DFT results

SrBa2Sb2AsP3 (Cm) by r²SCAN -> formation energy per atom -0.77 eV/atom
Pt3NiSi8 (Pm-3m) by LDA -> formation energy per atom -0.48 eV/atom
TiHgCu2Se2Te2 (Fmm2) by AM05 (remark: doubtful: it includes the strain energy of another functional's geometry) -> formation energy per atom -0.31 eV/atom
VNb2TiN4 (Pmm2) by GGA-PBEsol -> formation energy per atom -1.41 eV/atom
Ca2AgCd (P4/mmm) by r²SCAN -> formation energy per atom -0.30 eV/atom
ordered Zn0.5Hg0.5Te (P3m1) by r²SCAN -> formation energy per atom -0.35 eV/atom
BiInSb2Se6 (Cm) by LDA -> formation energy per atom -0.32 eV/atom
ordered Mo0.5W1.5N (Pmm2) by LAK (remark: doubtful: it includes the strain energy of another functional's geometry) -> formation energy per atom -0.17 eV/atom
Ni5BiTe2 (I4/mmm) by r2SCAN+rVV10 -> formation energy per atom -0.03 eV/atom
ScInSb2Se6 (R3m) by LAK (remark: doubtful: it includes the strain energy of another functional's geometry) -> formation energy per atom -0.67 eV/atom
ordered In0.2Ga0.4Al0.4N (Imm2) by r2SCAN+D3(BJ)-ATM+SOC (remark: doubtful: it includes the strain energy of another functional's geometry) -> formation energy per atom -0.93 eV/atom
Hf4ZnCu (P4/mmm) by TM -> formation energy per atom -0.16 eV/atom
WHfGeSi3 (P4mm) by BEEF-vdW -> formation energy per atom -0.22 eV/atom
LaGa6Al (P4/mmm) by PET-MAD-S 1.6 (machine-learned potential) -> formation energy per atom -0.35 eV/atom
ZnCuAgSiSe4 (I-4) by GGA-PBEsol -> formation energy per atom -0.34 eV/atom
CdCu2SiS2Te2 (Fmm2) by PET-OMat-S (machine-learned potential) -> formation energy per atom -0.30 eV/atom
ordered Ti0.25Zr0.75S0.25Se1.75 (P3m1) by HSE06+D3(BJ) -> formation energy per atom -1.51 eV/atom
SnAlSc6C2 (Fm-3m) by TM -> formation energy per atom -0.77 eV/atom
BaAl2O4 (barium aluminum oxide) (I4_1/a) by r2SCAN+D3(BJ)-ATM -> formation energy per atom -2.89 eV/atom; vs observed: BaAl2O4 (P63): formation enthalpy = -3.444 eV/atom
TaMo2Mn (Immm) by LDA -> formation energy per atom -0.01 eV/atom
Lu2Ba3O6 (I4/mmm) by MACE-MPA-0 (machine-learned potential) -> formation energy per atom -3.17 eV/atom
Ti2MoAl3 (Cmmm) by LDA -> formation energy per atom -0.36 eV/atom
ordered Pb2CdSe1.5Te1.5 (Cm) by r²SCAN -> formation energy per atom -0.54 eV/atom
Zn2Ca2SiAs (P-6m2) by SG4 -> formation energy per atom -0.54 eV/atom
Zr3Sb (Pm-3m) by r²SCAN -> formation energy per atom -0.47 eV/atom
GaNi3CuZr (R3m) by HSE06 -> formation energy per atom -0.33 eV/atom
CoAl (cobalt monoaluminide) (P4/mmm) by LDA -> formation energy per atom -0.69 eV/atom; vs observed: CoAl (CsCl type, Pm-3m): formation enthalpy = -26.4 kcal/mol
Ga2AgLiS4 (I-42m) by r2SCAN+D3(BJ) (remark: doubtful: it includes the strain energy of another functional's geometry) -> formation energy per atom -0.95 eV/atom
PdPtAg2 (P4/mmm) by HSE06 (remark: doubtful: it includes the strain energy of another functional's geometry) -> formation energy per atom -0.05 eV/atom
Sc3Ag2Al (P-3m1) by PET-OMAD-S (machine-learned potential) -> formation energy per atom -0.36 eV/atom
Sr2ZnCdO2Se2 (Cm) by SevenNet-0 (machine-learned potential) -> formation energy per atom -1.72 eV/atom
Sn2O (P-3m1) by RPA@r2SCAN -> formation energy per atom -0.45 eV/atom